We ran r²SCAN+rVV10 on the 121Sb Mössbauer parameters of monoclinic MnSb₄ (space group C2/m) and found that its mean IS (vs. InSb) is -1.61 mm/s.
When the 121Sb Mössbauer parameters of monoclinic Ag₄Sb₃Te₈ (space group C2/m) is calculated with r²SCAN+rVV10, the mean IS (vs. InSb) is -4.60 mm/s.
We ran r²SCAN on the 121Sb Mössbauer parameters of tetragonal AuPt₁₂Sb₃ (space group P4/mmm) and found that its mean IS (vs. InSb) is 0.67 mm/s.
When the 121Sb Mössbauer spectrum of SrSbAs (space group Cm) is calculated with r²SCAN+rVV10, the mean IS (vs. InSb) is -0.96 mm/s.
We ran r²SCAN on the 121Sb Mössbauer spectrum of AmSb5O12 (space group R-3m) and found that its mean IS (vs. InSb) is 3.40 mm/s.
When the 121Sb Mössbauer parameters of orthorhombic Cs₂GaSb₂ (space group Pnma) is calculated with r²SCAN+rVV10, the mean IS (vs. InSb) is -0.01 mm/s.
When the 121Sb Mössbauer parameters of tetragonal BrCa₈Sb₅ (space group I4̄) is calculated with r²SCAN+rVV10, the mean IS (vs. InSb) is 1.56 mm/s.
When the 121Sb Mössbauer parameters of rhombohedral ordered Zr₀.₂₅Ti₀.₇₅Sb (space group R3) is calculated with r²SCAN, the mean IS (vs. InSb) is 0.74 mm/s.
When the 121Sb Mössbauer parameters of monoclinic Ba₂In₂Sb₄Sr (space group C2/m) is calculated with r²SCAN+rVV10, the mean IS (vs. InSb) is 0.19 mm/s.
We ran r²SCAN on the 121Sb Mössbauer spectrum of Ta4Rh5Sb5 (space group I-4) and found that its mean IS (vs. InSb) is 2.24 mm/s.
When the 121Sb Mössbauer parameters of monoclinic In₂Mn₃O₁₄Sb₃ (space group C2/m) is calculated with r²SCAN, the mean IS (vs. InSb) is 8.45 mm/s.
When the 121Sb Mössbauer parameters of monoclinic La₂Sb₃Sc (space group C2/m) is calculated with r²SCAN+rVV10, the mean IS (vs. InSb) is 1.05 mm/s.
When the 121Sb Mössbauer parameters of orthorhombic Ba₂PtSb₃ (space group Fmmm) is calculated with r²SCAN+rVV10, the mean IS (vs. InSb) is -0.27 mm/s.
We ran r²SCAN on the 121Sb Mössbauer parameters of rhombohedral Mg₄Pd₅Sb₄ (space group R3m) and found that its mean IS (vs. InSb) is 1.11 mm/s.
When the 121Sb Mössbauer parameters of tetragonal Sb₂Sc₂YZr (space group I4mm) is calculated with r²SCAN, the mean IS (vs. InSb) is 2.14 mm/s.
We ran r²SCAN+rVV10 on the 121Sb Mössbauer parameters of orthorhombic PdSb₃Sr₂ (space group Pmm2) and found that its mean IS (vs. InSb) is -0.83 mm/s.
We ran r²SCAN+rVV10 on the 121Sb Mössbauer parameters of monoclinic F₇Sb₂ (space group P2₁/m) and found that its mean IS (vs. InSb) is -3.32 mm/s.
We ran r²SCAN on the 121Sb Mössbauer spectrum of Pb2Sb2O7 (space group Ima2) and found that its mean IS (vs. InSb) is 7.94 mm/s.
We ran r²SCAN on the 121Sb Mössbauer spectrum of SrPtCuSb2 (space group P4/nmm) and found that its mean IS (vs. InSb) is 0.52 mm/s.
When the 121Sb Mössbauer parameters of tetragonal CuNdSb₂ (space group P4/nmm) is calculated with r²SCAN, the mean IS (vs. InSb) is 0.19 mm/s.
We ran r²SCAN on the 121Sb Mössbauer spectrum of TiPdSb (space group P-62m) and found that its mean IS (vs. InSb) is 2.51 mm/s.
When the 121Sb Mössbauer parameters of monoclinic CsF₁₁Sb₂ (space group P2₁/c) is calculated with r²SCAN, the mean IS (vs. InSb) is 9.67 mm/s.
We ran r²SCAN+rVV10 on the 121Sb Mössbauer parameters of monoclinic Sb₄SnTe₇ (space group P2₁/m) and found that its mean IS (vs. InSb) is -5.70 mm/s.
When the 121Sb Mössbauer parameters of orthorhombic Ba₂S₅Sb₂ (space group Ima2) is calculated with r²SCAN+rVV10, the mean IS (vs. InSb) is -4.52 mm/s.